{"compound": "clean Mo(110)", "system": "reaction Mo-[C5H13O2Si]* + MoO2Cl2 → Mo-MoOCl2(O[C5H13O2Si])* at a full inhibitor layer of trimethoxy(propyl)silane (bound by Si(nPr)(OMe)3 → SiC5H13O2* + CH2O* + ½ H2; 2.0 per nm²), cell footprint 1.54 nm²", "method": "r2SCAN+rVV10", "remark": "not checked against measurements", "reaction energy (from the separated reactants to the adsorbed products) [eV]": -2.43}